HSE06 hybrid DFT run on MgIn2TiO6 [R3, no. 146] finished: density = 5.827 g/cm³, mean distance to the nearest neighbour = 1.991 Å, lattice constant a = 5.279 Å, lattice constant c = 14.09 Å, mean distance from the In site to its 6 nearest neighbours = 2.182 Å
DFT (PBEsol) run on RbGe2N2I3 [Pmmn, no. 59] finished: density = 4.987 g/cm³, mean distance to the nearest neighbour = 2.361 Å, lattice constant a = 6.534 Å, lattice constant b = 19.66 Å, lattice constant c = 3.314 Å, mean distance from the Ge site to its first shell of neighbours = 1.827 Å
r2SCAN meta-GGA run on Sr3CaMg6Ga2 [R3m] finished: density = 2.922 g/cm³, mean distance to the nearest neighbour = 3.244 Å, lattice constant a = 6.167 Å, lattice constant c = 30.45 Å, mean distance from Ca to its 16 nearest neighbours = 3.649 Å, mean distance from Sr to its 16 nearest neighbours = 3.672 Å
r2SCAN meta-GGA run on Hf5ScRu4Ga2 [I4/mmm, no. 139] finished: density = 11.89 g/cm³, mean distance to the nearest neighbour = 2.787 Å, lattice constant a = 4.626 Å, lattice constant c = 19.33 Å, mean distance from Sc to its 14 nearest neighbours = 3.004 Å, mean distance from Hf to its 14 nearest neighbours = 3.006 Å
HSE06 hybrid DFT run on Ga2Se2S [Cm] finished: density = 4.072 g/cm³, mean distance to the nearest neighbour = 2.331 Å, lattice constant a = 16.95 Å, lattice constant b = 3.793 Å, lattice constant c = 9.069 Å, β of the conventional cell = 112.8 °
r2SCAN meta-GGA run on Ti3MoRu2 [P4/mmm, no. 123] finished: density = 8.236 g/cm³, mean distance to the nearest neighbour = 2.673 Å, lattice constant a = 3.083 Å, lattice constant c = 9.372 Å, mean distance from the Ti site to its 8 nearest neighbours = 2.682 Å
r2SCAN meta-GGA run on Ti3IrAgIn3 [P-6, no. 174] finished: density = 8.852 g/cm³, mean distance to the nearest neighbour = 2.704 Å, lattice constant a = 7.473 Å, lattice constant c = 3.057 Å, mean distance from the Ag site to its 11 nearest neighbours = 2.916 Å
r2SCAN meta-GGA run on HgZn2SSe2 [Imm2, no. 44] finished: density = 6.078 g/cm³, mean distance to the nearest neighbour = 2.442 Å, lattice constant a = 4.027 Å, lattice constant b = 4.060 Å, lattice constant c = 17.42 Å, mean distance from the Hg site to its 4 nearest neighbours = 2.610 Å